Calculated properties

## trigonal PbCu2SiTe4 (P3121)
r2SCAN results
atomic volume: 29.3 Å³/atom

## orthorhombic RuBeSi (Fdd2)
r2SCAN results
atomic volume: 11.1 Å³/atom

## orthorhombic CsZnScS3 (Pnma)
r2SCAN+rVV10 results
atomic volume: 25.5 Å³/atom

## beta-Ga2Se3 (Cc), bands: hse06, direction: fastest, kelvin: 300, field: 100, length: 50
ensemble Monte Carlo (on r2SCAN's valleys corrected by HSE06) results
maximum of the electron velocity–field curve: 1.21 10⁷ cm/s
electron drift velocity under an applied field of 100 kV/cm: 0.92 10⁷ cm/s

## AgCrOF4 (P4/n)
r2SCAN results
theoretical density: 4.07 g/cm³
ΔE vs. competing phases: 42 meV/atom
E_coh: 3.91 eV/atom

## rhombohedral LiDy2NbO6 (R3)
r2SCAN results
ΔEf: -3.33 eV/atom

## monoclinic Mn3CoB4 (Pm)
r2SCAN results
net magnetic moment μ: 0.84 μB/atom

## LiCu (R-3m), spin-orbit: if heavy
anisotropic Eliashberg theory in r2SCAN results
anisotropic Eliashberg Tc (r2SCAN, with any spin-orbit correction): 0.4 K